Calculated properties

In2SeS (P-6m2), P-6m2 order with 0% unlike pairs by PBE+D3(BJ) => volume 27.7 Å³/atom